| compound | system | method | remark | result |
|---|---|---|---|---|
| non-crystalline HfO₂ with 6.7 surface OH groups per square nanometer | reaction O-H* + HfCp(NMe2)3 → O-Hf(C5H5)(NMe2)2* + HNMe2 (HfCp(NMe2)3 = (cyclopentadienyl)tris(dimethylamido)hafnium) at a full inhibitor layer of methanethiol (bound by MeSH + OH* → CH3S* + H2O; 3.3 per nm²), less one molecule per cell,, 1.19 nm² cell, gas at 10 Pa | transition-state theory on optB88-vdW//r2SCAN+rVV10 | not checked against measurements; a spectator ligand has slipped on or left its metal; one patch of a glass that a learned potential made; with estimated vibrations | base-10 logarithm of the reverse rate coefficient in s⁻¹ at 250 °C 10.8 |
| methylated amorphous SiO2 (a model of SiOCH), with 2.8 Si-CH3 and 1.4 OH per nm², carrying the product of O-H* + Ru(PhEt)(Et-chd) → O-Ru(PhEt)(Et-chd·H)* | reaction Ru(PhEt)(Et-chd·H)* + H2 → Ru(Et-chd·H)(H2)* + PhEt (with further changes of bonds), 1.45 nm² cell, gas at 10 Pa | transition-state theory on rev-vdW-DF2//r2SCAN+rVV10 | not checked against measurements; a lower path may exist; a structure isn't fully relaxed; an unconfirmed saddle; one patch of a glass that a learned potential made; other bonds change too; the saddle may be that of another motion; the slab may have a lower form; with estimated vibrations | base-10 logarithm of the reverse rate coefficient in s⁻¹ at 250 °C -0.8 |
| a-Si₃N₄ with an areal density of 4.3 per nm² for NH₂ and 4.3 per nm² for NH | reaction N-H* + BCl3 → N-BCl2* + HCl, 1.16 nm² cell, gas at 10 Pa | transition-state theory on HSE06-D3(BJ)//r2SCAN+rVV10 | r2SCAN+rVV10 missed its lab check on sticking probabilities; its edge-sharing tetrahedra may be unusually reactive; one patch of a glass that a learned potential made; the adsorbed by-product has given its proton to another atom; the slab has a lower form | base-10 logarithm of the reverse rate coefficient in s⁻¹ at 250 °C 11.0 |
| pristine Ru(0001) | reaction Hf(NMe2)4 → C8H23HfN4* + H* (by C-H scission; Hf(NMe2)4 = tetrakis(dimethylamido)hafnium) at a full inhibitor layer of methanesulfonic acid (bound by MeSO3H → CH3SO3* + ½ H2; 5.7 per nm²), less one molecule per cell,, 1.57 nm² cell, gas at 10 Pa | transition-state theory on optB88-vdW//r2SCAN+rVV10 | not checked against measurements; a product has no bond to the surface, and might desorb; the inhibitors move aside, over an unknown barrier; with estimated vibrations | base-10 logarithm of the reverse rate coefficient in s⁻¹ at 250 °C 4.4 |
| pristine W(110) | reaction SiH(NMe2)3 → Si(NMe2)3* + H* (SiH(NMe2)3 = tris(dimethylamino)silane) at a full inhibitor layer of aniline (bound by aniline → C6H6N* + ½ H2; 2.0 per nm²), 1.48 nm² cell, gas at 10 Pa | transition-state theory on rev-vdW-DF2//r2SCAN+rVV10 | not checked against measurements; with estimated vibrations | base-10 logarithm of the reverse rate coefficient in s⁻¹ at 250 °C 8.4; log10 of the reaction probability at 250 °C -6.7 |
| pristine Cu(111) | reaction RuO4 → RuO4* (between the inhibitors) at a full inhibitor layer of aniline (bound by aniline → C6H6N* + ½ H2; 5.4 per nm²), less one molecule per cell,, 1.48 nm² cell, gas at 10 Pa | transition-state theory on r2SCAN+rVV10 | not checked against measurements; from a constrained structure, not a true saddle; the top may be a constrained point on the way into the layer; with estimated vibrations | base-10 logarithm of the reverse rate coefficient in s⁻¹ at 250 °C -21.6; log10 of the reaction probability at 250 °C -6.5 |
| clean (100) surface of TiN | reaction MoO2Cl2 → MoO2Cl* + Cl* at a full inhibitor layer of hexafluoroacetylacetone (enol) (bound by Hhfac → C5HO2F6* + ½ H2; 2.8 per nm²), 1.78 nm² cell, gas at 10 Pa | transition-state theory on optB88-vdW//r2SCAN+rVV10 | not checked against measurements; an unconfirmed saddle; with estimated vibrations | base-10 logarithm of the reverse rate coefficient in s⁻¹ at 400 °C 11.4 |
| bare C54-TiSi2(001) | reaction Hf(NEtMe)4 → C12H31HfN4* + H* (by C-H scission, with further changes of bonds; Hf(NEtMe)4 = tetrakis(ethylmethylamido)hafnium), 1.57 nm² cell, gas at 10 Pa | transition-state theory on rev-vdW-DF2//r2SCAN+rVV10 | this method missed its lab check on sticking probabilities; other bonds change too; the slab has a lower form | base-10 logarithm of the reverse rate coefficient in s⁻¹ at 250 °C 9.9; log10 of the reaction probability at 250 °C 0.0 |
| pristine Mo(110) | reaction Mo(CO)6 → Mo(CO)5* + CO* at a full inhibitor layer of isopropanol (bound by iPrOH → C3H7O* + ½ H2; 3.9 per nm²), less one molecule per cell,, 1.54 nm² cell, gas at 10 Pa | transition-state theory on optB88-vdW//r2SCAN+rVV10 | not checked against measurements; from a constrained structure, not a true saddle; the inhibitors move aside, over an unknown barrier; with estimated vibrations | base-10 logarithm of the reverse rate coefficient in s⁻¹ at 250 °C 11.4; log10 of the reaction probability at 250 °C 0.0 |
| amorphous Al2O3 with 7.2 OH per nm² | reaction O-H* + MoCl5 → O-MoCl4* + HCl at a full inhibitor layer of acetylacetone (enol) (bound by Hacac + OH* → C5H7O2* + H2O; 3.6 per nm²), 1.11 nm² cell, gas at 10 Pa | transition-state theory on HSE06-D3(BJ)//r2SCAN+rVV10 | not checked against measurements; a surface atom is drawn up, over an unknown barrier; an unconfirmed saddle; one patch of a glass that a learned potential made; the slab has a lower form; with estimated vibrations | base-10 logarithm of the reverse rate coefficient in s⁻¹ at 400 °C 0.2; log10 of the reaction probability at 400 °C -15.0 |
| bare Pt(111) | reaction Hf(NMe2)4 → C8H23HfN4* + H* (by C-H scission; Hf(NMe2)4 = tetrakis(dimethylamido)hafnium) at a full inhibitor layer of butanethiol (bound by BuSH → C4H9S* + ½ H2; 5.4 per nm²), 1.67 nm² cell, gas at 10 Pa | transition-state theory on rev-vdW-DF2//r2SCAN+rVV10 | not checked against measurements; a higher saddle may lie on the way; a product has no bond to the surface, and might desorb; a surface atom is drawn up, over an unknown barrier; an unconfirmed saddle; with estimated vibrations | base-10 logarithm of the reverse rate coefficient in s⁻¹ at 250 °C 5.9 |
| amorphous TiO2 with 4.1 OH per nm² | reaction O-H* + Hf(NMe2)4 → O-Hf(NMe2)3* + HNMe2 (Hf(NMe2)4 = tetrakis(dimethylamido)hafnium) at a full inhibitor layer of pyridine (bound by pyridine + H* → C5H6N*; 1.4 per nm²), 1.46 nm² cell, gas at 10 Pa | transition-state theory on r2SCAN+rVV10 | not checked against measurements; from a constrained structure, not a true saddle; includes a rearrangement of the surface; one patch of a glass that a learned potential made; the reference layer relaxed to a lower form; with estimated vibrations | base-10 logarithm of the reverse rate coefficient in s⁻¹ at 250 °C 4.0 |
| amorphous Ta2O5 with 4.7 OH per nm² | reaction O-H* + HfCp(OMe)3 → O-Hf(C5H5)(OMe)2* + MeOH (HfCp(OMe)3 = (cyclopentadienyl)trimethoxohafnium), 1.27 nm² cell, gas at 10 Pa | transition-state theory on optB88-vdW//r2SCAN+rVV10 | r2SCAN+rVV10 missed its lab check on sticking probabilities; one patch of a glass that a learned potential made; the slab has a lower form; with estimated vibrations | base-10 logarithm of the reverse rate coefficient in s⁻¹ at 250 °C 9.6; log10 of the reaction probability at 250 °C 0.0 |
| Cu2O(100) with 5.6 bridging OH per nm² (a model of copper's native oxide) | reaction O-H* + Ru(PhEt)(Et-chd) → O-Ru(PhEt)(Et-chd·H)* (Ru(PhEt)(Et-chd) = (1-ethyl-1,4-cyclohexadiene)(ethylbenzene)ruthenium), 1.43 nm² cell, gas at 10 Pa | transition-state theory on rev-vdW-DF2//r2SCAN+rVV10 | this method missed its lab check on sticking probabilities; a lower path may exist | base-10 logarithm of the reverse rate coefficient in s⁻¹ at 250 °C 6.2 |